First-principles data

DFT (PBE) predicts that triclinic ordered Sn0.1875Si0.3125Ge0.5 in P1, no. 1 has a unit-cell parameter a of 4.117 Å, a cell parameter along the b axis of 7.119 Å and a unit-cell parameter c of 14.30 Å.
DFT (PBEsol) gives a neutral Si vacancy in ZnSiN2 in R-3m (28-atom cell) an average outward breathing displacement of the defect's nearest neighbours of 0.228 Å and a largest host-atom relaxation distance of 0.228 Å.
rVV10 gives a sheet of W2MoS6 in Cm (2 layers) (remark: doubtful) an electron affinity χ of 4.1 eV.
DFT (PBE) predicts that MnCoBi4 in P2/m has a DOS within ~0.4 eV of E_F of 0.680 states/eV per atom, a near-E_F spin polarization of -11.84 % and a largest atomic spin magnetic moment of 3.111 μ_B.
PET-OMAD-S (machine-learned potential) gives trigonal Zn3SeTe2 in P3m1, no. 156 (remark: without LO-TO splitting) a maximum zone-center phonon frequency (no LO-TO splitting) of 215 cm⁻¹.
PBE+D3(BJ) gives a neutral Se-site vacancy (V_{Se}) in trigonal HfSSe in P-3m1, no. 164 (24 atoms/cell) an average outward breathing displacement of the defect's nearest neighbours of 0.051 Å and a largest host-atom relaxation distance of 0.052 Å.
DFT (PBEsol) predicts that neutral antisite Ir on the Ru sublattice (Ir_{Ru}) in tetragonal Ru-Ir compound RuIr in P4/mmm, no. 123 (32 atoms/cell) has a DOS within ~0.4 eV of E_F of 0.901 states/eV per atom.
DFT (PBEsol) predicts that the (10-11) facet of rhombohedral Fe-Pt-Ni compound FePt2Ni2 in R-3m, no. 166 (9.1 Å slab) has a surface energy γ of 2.3 J/m².